Computed values

Compound, Symmetry, System, Theory, Remark, Result
tetragonal ZnCdSi2As4, I-4, 300 K, DFT (r2SCAN), -, frequency below which heat is carried in 100 nm grains (50%) 62 cm-1; frequency below which heat is carried in 100 nm grains (90%) 155 cm-1
Ba2Ge2Se5, Pnma, -, r²SCAN+rVV10, -, mean phonon frequency (Ba) 80 cm-1; mean phonon frequency (Ge) 169 cm-1; mean phonon frequency (Se) 127 cm-1
Pd2Sb, Cmc21, -, r²SCAN + spin-orbit coupling, "The undoped crystal's own electrons and holes change the coefficient by 10 μV/K or more up to 10²¹ per cm³ at 300 K, up to 10²¹ at 600 K and up to 10²¹ at 900 K, and the second set's often at heavier doping and lower temperature too. Those values, of which some even have their sign reversed, hang on the overlap, and on giving electrons and holes the same relaxation time. HSE06 gives these bands no gap", undoped conductivity over relaxation time (300 K) 190 ×10¹⁸ per Ω m s; undoped conductivity over relaxation time (600 K) 190 ×10¹⁸ per Ω m s; undoped conductivity over relaxation time (900 K) 190 ×10¹⁸ per Ω m s
half-Heusler ScNiBi, F-43m, holes, HSE06 + spin-orbit coupling, -, Seebeck coefficient at 900 K (doping 1e+18 per cm³) -12 μV/K; Seebeck coefficient at 900 K (doping 1e+19 per cm³) 10 μV/K; Seebeck coefficient at 900 K (doping 1e+20 per cm³) 132 μV/K; Seebeck coefficient at 900 K (doping 1e+21 per cm³) 69 μV/K
orthorhombic V4MgO10, Amm2, 300 K, r²SCAN+U, -, cubic forces at classical thermal displacements percent of harmonic 16; four phonon percent of heat carrying phonons scattering 27; tunnelling percent of conductivity 16
monoclinic FeLiGe2O6, C2/c, -, r²SCAN+U, -, isochoric specific heat at 298 K 0.596 J/(g K)
hexagonal Mo3VSe8, P-6m2, -, PBEsol+U, -, largest longitudinal e 0.17 C/m²; largest longitudinal d 1.4 pC/N; largest shear d 2.9 pC/N; size of hydrostatic d 0.0 pC/N; largest longitudinal g 7.4 mV m/N; largest thickness coupling k2 0.1 %
tetragonal Ta2Se, P4/nmm, -, PBEsol + spin-orbit coupling, -, phonon energy below which half of the resistivity at 77 K lies 12 meV
tetragonal RuSmAsO, P4/nmm, -, DFT (r2SCAN), 4f levels left out, calculated band gap 0.00 eV
tetragonal In2TeS2, I41md, 600 K, r²SCAN+rVV10, -, frequency below which heat is carried in 100 nm grains (50%) 28 cm-1; frequency below which heat is carried in 100 nm grains (90%) 128 cm-1
trigonal Mg2CaSbAs, P3m1, 600 K, r²SCAN+rVV10, -, median free path (heat carriers) 17 nm; median speed (heat carriers) 2.5 km/s; median lifetime (heat carriers) 5.8 ps
orthorhombic WNbCa2N5, Cmc21, 300 K, DFT (r2SCAN), -, lattice thermal conductivity (a) 8.8 W/(m K); lattice thermal conductivity (b) 2.1 W/(m K); lattice thermal conductivity (c) 3.1 W/(m K)
monoclinic RuFeTe4, P2/m, -, r²SCAN + spin-orbit coupling, "The undoped crystal's own electrons and holes change the coefficient by 10 μV/K or more up to 10¹⁹ per cm³ at 600 K and up to 10²⁰ at 900 K, and the second set's often at heavier doping and lower temperature too. Those values hang on the gap, and on giving electrons and holes the same relaxation time. r2SCAN usually makes a gap too narrow", "undoped conductivity over relaxation time (best conducting, 300 K) 0.0013 ×10¹⁸ per Ω m s; undoped conductivity over relaxation time (best conducting, 600 K) 0.16 ×10¹⁸ per Ω m s; undoped conductivity over relaxation time (best conducting, 900 K) 1.0 ×10¹⁸ per Ω m s; undoped conductivity over relaxation time (second, 300 K) 0.0012 ×10¹⁸ per Ω m s; undoped conductivity over relaxation time (second, 600 K) 0.16 ×10¹⁸ per Ω m s; undoped conductivity over relaxation time (second, 900 K) 1.0 ×10¹⁸ per Ω m s"
layered LiRhO2, R-3m, -, DFT (r2SCAN), -, electronic permittivity 6.35; ionic permittivity 14.9; refractive index 2.52; birefringence 0.734; reflectance below the gap 0.186; electronic polarisability 5.75 Å³ per formula unit
monoclinic HfCu2Ca2S5, C2/m, -, DFT (r2SCAN), -, formation energy -1.58 eV per atom
rhombohedral AuK3Se2, R-3c, valence-band holes, r²SCAN + spin-orbit coupling, "The holes are so heavy that they may hop rather than move in bands, which the calculation assumes", Seebeck coefficient at 600 K (doping 1e+18 per cm³) 775 μV/K; Seebeck coefficient at 600 K (doping 1e+19 per cm³) 577 μV/K; Seebeck coefficient at 600 K (doping 1e+20 per cm³) 378 μV/K; Seebeck coefficient at 600 K (doping 1e+21 per cm³) 178 μV/K
1T-PtSe2, P-3m1, -, r²SCAN + spin-orbit coupling, "The undoped crystal's own electrons and holes change the coefficient by 10 μV/K or more up to 10²⁰ per cm³ at 300 K, up to 10²⁰ at 600 K and up to 10²¹ at 900 K, and the second set's often at heavier doping and lower temperature too. Those values, of which some even have their sign reversed, hang on the overlap, and on giving electrons and holes the same relaxation time. r2SCAN can close a real gap. HSE06 gives these bands no gap", undoped carriers of each sign (300 K) 8.9e+19 per cm³; undoped carriers of each sign (600 K) 1.5e+20 per cm³; undoped carriers of each sign (900 K) 2.5e+20 per cm³
monoclinic TlVO2(SO4)·3H2O, P21, valence-band holes, r²SCAN + spin-orbit coupling, "The holes are so heavy that they may hop rather than move in bands, which the calculation assumes", Seebeck coefficient at 900 K (doping 1e+18 per cm³) 798 μV/K; Seebeck coefficient at 900 K (doping 1e+19 per cm³) 599 μV/K; Seebeck coefficient at 900 K (doping 1e+20 per cm³) 400 μV/K; Seebeck coefficient at 900 K (doping 1e+21 per cm³) 196 μV/K
AgBiF4, P4/mmm, holes, HSE06 + spin-orbit coupling, "The holes are so heavy that they may hop rather than move in bands, which the calculation assumes", Seebeck coefficient at 300 K (doping 1e+18 per cm³) 804 μV/K; Seebeck coefficient at 300 K (doping 1e+19 per cm³) 606 μV/K; Seebeck coefficient at 300 K (doping 1e+20 per cm³) 410 μV/K; Seebeck coefficient at 300 K (doping 1e+21 per cm³) 224 μV/K
orthorhombic Ag2BaGeSe4, I222, valence-band holes, HSE06 + spin-orbit coupling, -, Seebeck coefficient at 900 K (doping 1e+18 per cm³) 499 μV/K; Seebeck coefficient at 900 K (doping 1e+19 per cm³) 316 μV/K; Seebeck coefficient at 900 K (doping 1e+20 per cm³) 140 μV/K
monoclinic BiYS3, P21/m, -, r²SCAN + spin-orbit coupling, -, undoped carriers of each sign (900 K) 1.6e+16 per cm³
monoclinic ZnMg3O4, Cm, -, DFT (r2SCAN), -, mean phonon frequency (Mg) 361 cm-1; mean phonon frequency (Zn) 185 cm-1; mean phonon frequency (O) 451 cm-1
orthorhombic Ga2ZnO4, Imma, valence-band holes, HSE06 + spin-orbit coupling, -, Seebeck coefficient at 300 K (doping 1e+18 per cm³) 742 μV/K; Seebeck coefficient at 300 K (doping 1e+19 per cm³) 544 μV/K; Seebeck coefficient at 300 K (doping 1e+20 per cm³) 346 μV/K; Seebeck coefficient at 300 K (doping 1e+21 per cm³) 146 μV/K
pyrochlore Mn2Y2O7, -, 300 K, r²SCAN+U, -, median free path (heat carriers) 67 nm; median speed (heat carriers) 4.3 km/s; median lifetime (heat carriers) 12 ps